Task: estimate the HSE06 result for missing O atom with 2 F atoms added, near the boundary of amorphous HfO₂ on amorphous SiO₂ (1.2 Å into the a-HfO₂ from interface 1) (remark: one site in one model; includes a wider rearrangement of the stack; not checked against measurements).
Answer: F binding energy, positive when bound, referenced to 2 separate F_i 4.7 Å into a-HfO₂, EF at the CBM of a-HfO₂ -0.94 eV